First-principles data

r2SCAN+rVV10 run on MgSiO₃ in the amorphous state, one H2O molecule, saddle point at a single cell's diffusion bottleneck, whose center is 1.51 Å from the closest atom of the guest-free glass, closest contact d(H–O) = 1.69 Å (remark: a learned potential made the glass; for the intact gas, which may also react with the glass; the gas reacts beyond the saddle; one of the path's saddles is unconfirmed, so the barrier may be too low; a lower path may be missing; the top is approximate, as no saddle converged) finished: total Bader charge of the molecule = -0.08 e, maximum bond length in the molecule = 0.998 Å, largest shift in position of a host atom = 0.81 Å, strain energy of the glass network = 1.98 eV